Calculated properties

compound	space group	system	method	thermopower at 300 K for a doping level of 1e+18 cm⁻³ [μV/K]	thermopower at 300 K for a doping level of 1e+19 cm⁻³ [μV/K]	thermopower at 300 K for a doping level of 1e+20 cm⁻³ [μV/K]	thermopower at 300 K for a doping level of 1e+21 cm⁻³ [μV/K]
Li3PS4	Pmn21	holes	HSE06 + spin-orbit coupling	571	375	201	94
Bi2In2Se5	P-3m1	holes	HSE06 + spin-orbit coupling	10	10	13	17